Simulation summary

Crystal & Case & Theory & Remark & Result \\
\hline
α-cristobalite SiO2(101) with 4.9 single silanols per nm² & reaction O-H* + SbCl3 → O-SbCl2* + HCl (first ligand exchange), 1.63 nm² cell & ωB97M-V//r²SCAN+rVV10 & r2SCAN+rVV10 missed its lab check on barriers & forward reaction barrier from the adsorbed state 0.63 eV; transition-state energy relative to the separated reactants -0.05 eV; reverse barrier from an intermediate 0.17 eV; ΔE‡_overall, largest rise from any state to a subsequent one, desorption step included 0.81 eV \\
otherwise H-covered Si(110) & reaction SiH3CH3(g) → SiH2CH3* + H* (dissociative adsorption) at two top atoms that face each other across a trough (bare Si and bare Si), 1.25 nm² cell & RPBE//r²SCAN+rVV10 & r2SCAN+rVV10 missed its lab check on barriers & forward reaction barrier from the adsorbed state 0.05 eV; transition-state energy relative to the separated reactants 0.27 eV; E$_a$,rev 2.06 eV; overall barrier height, largest energy difference between any state and a later, higher one 0.27 eV \\